Formula  Space group  Method  Result
tetragonal barium tetrafluorostannate  -  r2SCAN+rVV10  occupation n_2p per F atom 5.7; band center ε_2p − E_VBM of occupied F states -3.54 eV
orthorhombic As1 O6 V2  P2₁2₁2₁, orthorhombic  r2SCAN+U  occupation n_3d per V atom 3.0; band center ε_3d − E_VBM of occupied V states -3.04 eV; occupation n_4s per As atom 0.5; band center ε_4s − E_VBM of occupied As states -10.64 eV; occupation n_4p per As atom 1.1; band center ε_4p − E_VBM of occupied As states -6.93 eV
monoclinic C₁₂H₂₂O₂  P2₁, monoclinic  r2SCAN+rVV10  occupation n_2p per C atom 3.0; band center ε_2p − E_VBM of occupied C states -4.20 eV; occupation n_1s per H atom 0.7; band center ε_1s − E_VBM of occupied H states -4.89 eV; occupation n_2p per O atom 4.8; band center ε_2p − E_VBM of occupied O states -3.70 eV
tetragonal Al1 Co1 Mn1 O4  P4₁22, tetragonal  r2SCAN+U  occupation n_2p per O atom 5.1; band center ε_2p − E_VBM of occupied O states -4.03 eV
monoclinic Ir1 Sn1 Sr4  C2/c, monoclinic  r2SCAN meta-GGA  occupation n_5d per Ir atom 8.8; occupied Ir 5d band center relative to the Fermi level -1.87 eV; occupation n_5s per Sn atom 1.7; occupied Sn 5s band center relative to the Fermi level -6.88 eV; occupation n_5p per Sn atom 4.2; occupied Sn 5p band center relative to the Fermi level -1.37 eV
Cu5Cr2O2(PO4)4  C2/m  r2SCAN+U  occupation n_3d per Cu atom 9.2; band center ε_3d − E_VBM of occupied Cu states -3.74 eV; occupation n_3d per Cr atom 4.0; band center ε_3d − E_VBM of occupied Cr states -2.15 eV; occupation n_3p per P atom 1.0; band center ε_3p − E_VBM of occupied P states -5.88 eV
Ba3Rh2Sn3  Cmcm  r2SCAN meta-GGA  occupation n_5p per Sn atom 3.2; occupied Sn 5p band center relative to the Fermi level -2.03 eV
tetragonal Ac2 O10 Ti3 Tl2  I4/mmm, tetragonal  r2SCAN+rVV10  occupation n_5f per Ac atom 0.4; band center ε_5f − E_VBM of occupied Ac states -2.71 eV; occupation n_3d per Ti atom 2.0; band center ε_3d − E_VBM of occupied Ti states -3.48 eV; occupation n_2p per O atom 4.8; band center ε_2p − E_VBM of occupied O states -2.56 eV
cubic Co2 Ga1 Ir1  F4̄3m, cubic  r2SCAN meta-GGA  occupation n_3d per Co atom 7.7; occupied Co 3d band center relative to the Fermi level -2.64 eV; occupation n_5d per Ir atom 8.1; occupied Ir 5d band center relative to the Fermi level -3.38 eV; occupation n_4s per Ga atom 1.2; occupied Ga 4s band center relative to the Fermi level -8.01 eV
triclinic C₆H₁₈MnN₄Se₃Sn  P1̄, triclinic  r2SCAN+rVV10  occupation n_4p per Se atom 4.7; band center ε_4p − E_VBM of occupied Se states -2.10 eV
Zr2Pd4Pt  C2/m  r2SCAN meta-GGA  occupation n_4d per Zr atom 2.9; occupied Zr 4d band center relative to the Fermi level -2.78 eV; occupation n_4d per Pd atom 9.2; occupied Pd 4d band center relative to the Fermi level -3.06 eV; occupation n_5d per Pt atom 9.0; occupied Pt 5d band center relative to the Fermi level -3.61 eV
triclinic C₁₇H₁₃BrO₂Se  P1̄, triclinic  r2SCAN+rVV10  occupation n_4p per Se atom 2.8; band center ε_4p − E_VBM of occupied Se states -4.31 eV; occupation n_4p per Br atom 5.0; band center ε_4p − E_VBM of occupied Br states -2.89 eV
hexagonal Ir3 Nb1 Y2  P6₃/mmc, hexagonal  r2SCAN meta-GGA  occupation n_4d per Y atom 2.1; occupied Y 4d band center relative to the Fermi level -2.68 eV; occupation n_4d per Nb atom 4.2; occupied Nb 4d band center relative to the Fermi level -2.85 eV; occupation n_5d per Ir atom 7.9; occupied Ir 5d band center relative to the Fermi level -3.11 eV
tetragonal Cr1 Mn2 N1 Sb1  P4/mmm, tetragonal  r2SCAN meta-GGA  occupation n_3d per Cr atom 4.9; occupied Cr 3d band center relative to the Fermi level -2.52 eV; occupation n_3d per Mn atom 5.5; occupied Mn 3d band center relative to the Fermi level -3.48 eV; occupation n_5s per Sb atom 1.7; occupied Sb 5s band center relative to the Fermi level -10.41 eV
tetragonal Cl6 Na2 U1  P4₂/mnm, tetragonal  r2SCAN+U  occupation n_6d per U atom 2.1; occupation n_5f per U atom 2.7; band center ε_5f − E_VBM of occupied U states -0.77 eV; occupation n_3p per Cl atom 5.4; band center ε_3p − E_VBM of occupied Cl states -2.34 eV
tetragonal Au1 Rh2 Zr3  P4/mmm, tetragonal  r2SCAN meta-GGA  occupation n_4d per Zr atom 3.0; occupied Zr 4d band center relative to the Fermi level -2.72 eV; occupation n_4d per Rh atom 8.3; occupied Rh 4d band center relative to the Fermi level -3.27 eV; occupation n_5d per Au atom 9.5; occupied Au 5d band center relative to the Fermi level -5.25 eV
orthorhombic O7 Pa2 Pb2  Cmmm, orthorhombic  r2SCAN meta-GGA  occupation n_5f per Pa atom 1.4; band center ε_5f − E_VBM of occupied Pa states -2.18 eV; occupation n_2p per O atom 4.7; band center ε_2p − E_VBM of occupied O states -2.56 eV
FeCoIrAl  F-43m  r2SCAN meta-GGA  occupation n_3d per Fe atom 6.5; occupied Fe 3d band center relative to the Fermi level -3.83 eV; occupation n_3d per Co atom 7.9; occupied Co 3d band center relative to the Fermi level -2.36 eV; occupation n_5d per Ir atom 8.2; occupied Ir 5d band center relative to the Fermi level -3.60 eV
tetragonal O4 Pb1 Zr1  I4₁md, tetragonal  r2SCAN meta-GGA  occupation n_6s per Pb atom 0.9; band center ε_6s − E_VBM of occupied Pb states -6.95 eV; occupation n_6p per Pb atom 0.8; band center ε_6p − E_VBM of occupied Pb states -3.48 eV; occupation n_4d per Zr atom 1.6; band center ε_4d − E_VBM of occupied Zr states -2.99 eV
orthorhombic Ca1 In5 Ni2  Immm, orthorhombic  r2SCAN meta-GGA  occupation n_3d per Ni atom 9.0; occupied Ni 3d band center relative to the Fermi level -1.71 eV; occupation n_5s per In atom 1.1; occupied In 5s band center relative to the Fermi level -5.70 eV; occupation n_5p per In atom 2.3; occupied In 5p band center relative to the Fermi level -3.26 eV
monoclinic Ba6 Br3 N1 Pt2  C2/m, monoclinic  r2SCAN+rVV10  occupation n_4p per Br atom 5.7; occupied Br 4p band center relative to the Fermi level -5.57 eV
tetragonal lanthanum copper oxytelluride  P4/nmm, tetragonal  r2SCAN meta-GGA  occupation n_2p per O atom 4.7; band center ε_2p − E_VBM of occupied O states -4.08 eV; occupation n_5s per Te atom 1.7; band center ε_5s − E_VBM of occupied Te states -11.80 eV; occupation n_5p per Te atom 4.8; band center ε_5p − E_VBM of occupied Te states -3.36 eV
tetragonal As1 Ir1 La1  I4₁md, tetragonal  r2SCAN meta-GGA  occupation n_4s per As atom 1.5; occupied As 4s band center relative to the Fermi level -11.60 eV; occupation n_4p per As atom 3.6; occupied As 4p band center relative to the Fermi level -3.82 eV
monoclinic Ce2 Eu1 S8 Si2  Cc, monoclinic  r2SCAN meta-GGA  occupation n_5d per Ce atom 1.6; occupation n_4f per Ce atom 1.2; band center ε_4f − E_VBM of occupied Ce states -1.04 eV; occupation n_5d per Eu atom 1.2; occupation n_4f per Eu atom 6.9; band center ε_4f − E_VBM of occupied Eu states -0.08 eV